First-principles data

Mg2SiO4 (Fd-3m), Hf substituting for Mg, 1 in 8 by HSE06 hybrid DFT => lattice constant a 8.211 Å, mean distance from the doped site to its 6 nearest neighbours 2.176 Å, change in volume per atom 5.694 %
CdGeAs2 (P-4m2) by DFT (PBEsol) => computed band gap 0.00 eV [expt.: CdGeAs2 (chalcopyrite, I-42d): band gap 0.53 eV (298 K)]